[HSE06 (partly with r2SCAN force constants) + T-matrix and Boltzmann transport] 3C-SiC, substitutional Mo impurity at the Si site, charge +2, no free-carrier scattering, 1e20 defects/cm³ (remark: the same calculation in r2SCAN missed its lab check on dopants that give free carriers; the defect's scattering is probably a little low; may not be converged in the phonon mesh; from a small supercell, whose images affect the defect strongly): κ_L reduction at 300 K = 62 %, increase in inverse thermal conductivity at 300 K = 3.0 m K/kW